First-principles data

compound & space group & case & theory & remark & result \\
\hline
a-In–Ga–Zn–O with cation ratio In:Ga:Zn = 5:1:3 & - & O atom (bonded to 2 In and 2 Zn at 1.99 to 2.23 Å) (the higher in coupling of 2 such), sample 4, generated by quenching, no defect introduced & r²SCAN with semicore states & such values missed their lab check; a learned potential made the glass & nuclear quadrupole coupling constant C_Q of ¹⁷O 2.93 MHz \\
the aqueous cleavage of the Ge-H bond of GeH(GeH3)F-H (a cluster model of germanium) by F⁻ & - & 3 further explicit waters, etchant at 1 mol/L, associative path & ωB97M-V/SMD//B3LYP-D4 & this method missed its lab check; no saddle was found, so a constrained structure stands in for it; in ωB97M-V/SMD it lies below a neighboring minimum, so is no barrier from that side & Gibbs free energy change at 25 °C from the separated reactants to transition state 1 (Ge-F bond-forming step) 34.1 kJ mol⁻¹ \\
aqueous GeH$_2$(SiH$_3$)-SiH$_3$ + HF + H$_3$O⁺ reaction (Ge–Si cleavage, SiGe cluster model) & - & extra explicit H2O: 3, etchant: 1 mol/L, preassociated, pathway: direct, no adduct & ωB97M-V/SMD//B3LYP-D4 & this method missed its lab check & G(reactant complex) − G(separated reactants) at 25 °C 32.5 kJ mol⁻¹; Gibbs free energy of the first transition state (Ge–F formation, Ge–Si cleavage and H transfer) relative to the separated reactants at 25 °C 239.2 kJ mol⁻¹; Gibbs energy with respect to the infinitely separated reactants of the intermediate with the bond cleaved and a new group attached to the centre at 25 °C 234.0 kJ mol⁻¹; relative Gibbs energy of TS2 (hydrogen transfer, 25 °C, separated reactants as zero) 236.4 kJ mol⁻¹; relative Gibbs energy of the post-reaction complex (25 °C, separated reactants as zero) 12.8 kJ mol⁻¹ \\
a-In–Ga–Zn–O with cation ratio In:Ga:Zn = 1:1:2 & - & Zn atom (bonded to 4 O; 3.41 Å from the defect) at interstitial H (charge -1; as H on metal; nearest metals Zn at 1.7 Å, Zn at 1.7 Å, Zn at 2.7 Å, In at 2.9 Å and Zn at 3.0 Å) & r²SCAN & such values missed their lab check; a learned potential made the glass; usually not the lowest form at this charge & C_Q (e²qQ/h) of ⁶⁷Zn 26.5 MHz; η$_Q$ 0.24 \\
gaseous LaBr & - & name: lanthanum monobromide & ωB97M-V//ωB97X-D3(BJ) & a ground state's spin is unsure; spin-contaminated & ground-state spin multiplicity (2S + 1) 1 \\
addition reaction MoOCl$_4$ + NH$_3$ → Mo(NH$_2$)(OH)Cl$_4$ in the gas phase & - & - & PW6B95-D3(BJ)//ωB97X-D3(BJ) & not checked against measurements & enthalpic barrier at 298 K from infinitely separated reactants along the singlet reaction path 145.6 kJ mol⁻¹ \\
the reaction SiBrCH3* → SiCH3* + Br* on Mo(110) & - & - & harmonic transition-state theory on optB88-vdW//rev-vdW-DF2 & the same calculation in rev-vdW-DF2 missed its lab check on barriers; no saddle, as the path falls straight to the products; a reactant or product has no intact minimum & log10 of the reverse rate constant in s⁻¹ at 300 °C, per site at unit coverages -2.9 \\
CaF2 & Fm-3m & interstitial Ta & r²SCAN with HSE06 band edges & a lower state may be missing; an unsure finite-size correction & zero-phonon line for hole capture in charge state +2 5.71 eV; lattice reorganization energy λ (h⁺ capture, initial q = +2) 1.18 eV; mean energy of the phonons coupled to hole capture by a centre of charge +2 56 meV; lower bound on the electron–phonon coupling strength (Huang–Rhys S) for hole capture at defect charge +2 20.9; classical activation energy for non-radiative capture of a hole by the defect with charge +2 4.35 eV; PL FWHM (300 K, hole capture, initial charge +2) 0.68 eV \\
Sc in place of Al paired with a vacancy of N at the 180° domain wall on (21-30) in wurtzite AlN & - & an IDB* with a kink every 2½ cells, whose step moves those kinks, charge +1, defect at (0.333, 0.667, 0) and (0.333, 0.667, -0.5) of the non-polar parent's cell, one defect per 82 Å² of wall & PBEsol on r²SCAN+rVV10 geometries & not checked against measurements; uncorrected for its images' field, which can attract the wall & E$_a$ for the wall step through the defect, easier direction 0.514 eV; domain-wall step barrier through the defect, harder direction 0.543 eV; overall energy barrier for the domain wall to pass the defect, easier direction 1.263 eV; ΔE$_{barrier}$ for the DW to pass the defect, overall, harder direction 1.402 eV \\
Si$_2$N$_2$O (disilicon dinitride oxide) & Cmc2$_1$ & antisite N on the O sublattice (N$_{O}$), charge +1, spin 1, about Cs symmetry, nucleus: Si with 1 O at 1.62 Å and 3 N at 1.71 to 1.74 Å, 3.57 Å from the atom with the most spin, mean of 2 alike & PBEsol on HSE06 geometries & HSE06, which gave the structure, may spread the hole too far; the isotropic part lacks core polarization & ²⁹Si isotropic hf coupling (A$_{xx}$ + A$_{yy}$ + A$_{zz}$)/3 2.19 MHz; axial component b of the ²⁹Si hyperfine tensor (A∥ = a + 2b) -0.21 MHz \\
Mo3Si & Pm-3n & Al on Si's site & r²SCAN + defect scattering theory & not checked against measurements & dilute-limit defect resistivity per at.% 0.535 μΩ cm per at.% \\
the gas-phase ion-pair formation e⁻ + InCl2(NiPr2) → InCl(NiPr2)⁺ + Cl⁻ + e⁻ & - & - & ωB97M-V//ωB97X-D3(BJ) & not checked against measurements & E$_{th}$ (thermochemical, 0 K) 6.91 eV \\
amorphous In-Ga oxide (In:Ga = 1:1) & - & O atom (bonded to 2 In and 2 Ga; 3.17 Å from the defect) at interstitial H (charge +1; as a hydroxyl; nearest metals Ga at 2.4 Å, In at 2.6 Å, In at 2.6 Å, In at 2.9 Å and In at 3.2 Å) & r²SCAN & not checked against measurements; a learned potential made the glass; without the cell's charged background, about 0.2 eV higher per unit of positive charge; with the core hole its sign may differ & ΔE$_B$(O 1s, initial state) with respect to the pristine-film O average 1.02 eV; initial-state O 1s core-level binding energy shift relative to the same atom in the defect-free structure 0.05 eV \\
t-Hf$_{0.75}$Zr$_{0.25}$O$_2$ (P42/nmc) & - & fully relaxed, single Hf$_{24}$Zr$_8$O$_{64}$ SQS & DFT-LDA & not checked against measurements & mean electronic dielectric constant 5.32 \\
free pair of neutral calcium and iron atoms & - & lowest electronic state found, head-on collision, vs. center-of-mass energy & scalar-relativistic CCSD(T) & not checked against measurements; less sure, as one determinant describes the pair poorly & classical turning point at 3 eV 1.731 Å \\
GaN (gallium nitride) & - & F dopant on a N site adjacent to an Al dopant on a Ga site (F$_{N}$–Al$_{Ga}$), charge +2, atom: F with 1 Al at 1.88 Å and 3 Ga at 2.31 to 2.41 Å, part of the defect & HSE06 ΔSCF on r²SCAN geometries & such values missed their lab check, which had only other elements & F 1s core-level shift with respect to F_N in the +2 charge state 0.44 eV \\
an isolated pair of neutral V and Pb atoms & - & lowest electronic state found, positive if the Pb end is positive & scalar-relativistic r²SCAN & - & μ at 0.3 Å separation -2.66 D; μ at 0.35 Å separation 2.10 D; μ at 0.4 Å separation 2.82 D; μ at 0.45 Å separation 1.81 D; μ at 0.5 Å separation -2.26 D; μ at 0.6 Å separation -3.71 D \\
gaseous TiMeF⁻ & - & doublet, anion of: fluoro(methyl)titanium & ωB97X-D3(BJ) & - & ZPE 0.932 eV; min. harmonic vib. freq. 93 1/cm; max. harmonic vib. freq. 3083 1/cm \\
a-InGaZnO$_4$ cooled at a rate of 3 × 10¹² K/s & - & O atom (bonded to 1 In, 1 Ga and 1 Zn; 2.95 Å from the defect) at interstitial H (charge -1; as H on metal; nearest metals Zn at 1.6 Å, Zn at 1.8 Å, Ga at 3.0 Å, Zn at 3.4 Å and Zn at 3.4 Å) & r²SCAN & such values missed their lab check; a learned potential made the glass; usually not the lowest form at this charge; includes a lasting rearrangement of the glass & nuclear quadrupole coupling constant C_Q of ¹⁷O 5.62 MHz; η$_Q$ 0.28 \\
gas-phase ion-pair formation e⁻ + ZnEt(OMe) → Zn(OMe)⁻ + C2H5⁺ + e⁻ & - & - & PBE0-D3(BJ)//ωB97X-D3(BJ) & not checked against measurements & E$_{th}$ (thermochemical, 0 K) 9.38 eV \\
Re-substituted 2H-MoSe$_2$ (P63/mmc, 12.5% of the Mo sublattice, 2.0×10²¹ dopants/cm³) & - & non-SOC calculation, bulk layered phase, ordered array of charge-neutral dopants, undoped lattice constants from r2SCAN+rVV10 & TASK on r²SCAN+rVV10 geometries & the same calculation in HSE06 missed its lab check & m$_{opt}$,∥c (undoped host, RBA, matched electron concentration) 1.29 mₑ; free-carrier optical mass for light polarized perpendicular to c (rigid-band host, equal electron concentration) 0.747 mₑ \\
a-In-Zn-O (cation ratio In:Zn = 1:3) & - & O atom (neighbours Zn at 1.95 Å (which has 4 O), Zn at 2.00 Å (4 O), Zn at 2.02 Å (4 O), Zn at 2.12 Å (3 O); 3.7 Å from the defect) at an O vacancy (charge 0; the missing O was bonded to 2 In and 2 Zn; nearest metals In at 1.4 Å, Zn at 2.1 Å, In at 2.7 Å, Zn at 3.2 Å and Zn at 3.3 Å), broadened by 1 eV, energy scale aligned to the experimental peak of ZnO & r²SCAN with half a core hole & such values missed their lab check; a learned potential made the glass; includes a lasting rearrangement of the glass & O K-edge onset energy (σ = 0.25 Mb) 531.55 eV; intensity-weighted mean energy of the O K-edge absorption (528–548 eV) 538.33 eV; X-ray absorption peak energy E$_p$ (O K edge, 1st of 2 peaks) 535.2 eV; absorption peak position E$_{peak}$ at the O K edge (peak 2 of 2) 536.8 eV \\
Ir(111) surface with a 1/4 ML (2×2) oxygen overlayer in fcc hollow sites & - & Ru atom (bonded to H and 10 C) of intact adsorbed Ru(EtCp)2, coverage 0.98 × 10¹⁴ cm⁻² & RPBE ΔSCF on r²SCAN+rVV10 geometries & not checked against measurements; partly dissociated, with a bond stretched by over 18%; less sure for a transition metal in a compound & core-level Ru 3d5/2 binding-energy shift (relative to Ru bonded to 10 C in gaseous Ru(EtCp)2, after adding the adsorbate-free surface's work function) 0.76 eV \\
AlH(CH$_3$)$_2$Cl* + CoCl* -> AlH(CH$_3$)Cl* + Co(CH$_3$)Cl* on Al/Co-terminated CoAl (110) & - & - & RPBE//rev-vdW-DF2 & this method puts whole depositions too far uphill; the program warned about an electronic state & ΔE of reaction with adsorbates at infinite separation 0.05 eV \\
Al$_2$O$_3$ (amorphous, 7.2 surface OH per nm²) & - & intact adsorbed AlHMe2, coverage 0.90 × 10¹⁴ cm⁻² & r²SCAN on r²SCAN+rVV10 geometries & one small patch, and a learned potential made the glass; the surface is metastable, as it has a lower form; a bond of the surface opens & ΔVL on adsorption with respect to the adsorbate-free substrate 0.11 eV \\
[Au(C$_2$O$_4$)(OH)]²⁻(aq) & - & linear, singlet, ligand bound by 1 carboxyl O; ligand, in any protonation state: oxalate & ωB97M-V/SMD//B3LYP-D4 with no outer waters & - & Au–O(carboxyl) Wiberg bond index 0.32; gold–hydroxo Wiberg bond order (WBO) 0.44 \\
clean C54-TiSi$_2$(001) slab & - & surface Ti atom (bonded to 8 Si, and to O of the adsorbate; 0.2 Å above the adsorbate-free surface's top heavy atom) beside intact adsorbed OH, coverage 0.64 × 10¹⁴ cm⁻² & PBEsol ΔSCF on r²SCAN+rVV10 geometries & its lab check passed, but had no case like this; the thin slab distorts; the surface is metastable, as it has a lower form; its calibration, in a metal, may not carry over & Ti 2p3/2 core-level binding energy relative to E$_F$ (calibrated against one experimental peak) 454.40 eV \\
gas-phase reaction GaH(NMe2)2 → Ga(NMe2)2 + H & - & - & a collision-limit estimate on ωB97M-V//PBE0-D3(BJ) & not checked against measurements & log10(k∞,max/s⁻¹) at 200 °C -21.3; log10(k∞,max/s⁻¹) at 300 °C -14.6; log10(k∞,max/s⁻¹) at 400 °C -10.0 \\
Al(acac)I2 adsorbed on Al-terminated θ-CuAl2(001) & - & acac: acetylacetonate & rev-vdW-DF2 & an adsorbate has partly split & change in zero-point vibrational energy (ZPVE) upon adsorption -0.03 eV; net Bader charge of the adsorbate -2.17 e; ΔΦ (after minus before adsorption) at one adsorbate per 1.83 nm² 0.34 eV; highest harmonic wavenumber of the adsorbate 3060 1/cm \\
2×1-reconstructed Si(100) with both atoms of each dimer terminated by one H apiece & - & tricarbonyl(2,3-dimethylbutadiene)ruthenium adsorbed, 1.18 nm² supercell, gas pressure 10 Pa & transition-state theory on r²SCAN+rVV10 & not checked against measurements & log10 θ$_{eq}$ of the intact molecule at 250 °C, neglecting reactions -9.4 \\
beta-silicon nitride & - & O dopant on a N site adjacent to a B dopant on a Si site (O$_{N}$–B$_{Si}$), q = 0, point group Cs & PBEsol at r²SCAN's lattice & - & ⟨d(B–N)⟩ over 3 N neighbors of the defect B 1.492 Å; ⟨d(O–Si)⟩ over 2 Si neighbors of the defect O 1.656 Å \\
Nb & Im-3m & C trapped at a vacancy, vacancies in equilibrium, under 1 bar each of CH4 and H2, if no compound forms & r²SCAN & not checked against measurements & log₁₀ c$_{eq}$ (dissolved C atoms per host atom, T = 100 °C) -24.6; log₁₀ c$_{eq}$ (dissolved C atoms per host atom, T = 400 °C) -10.7; log₁₀ c$_{eq}$ (dissolved C atoms per host atom, T = 800 °C) -4.0 \\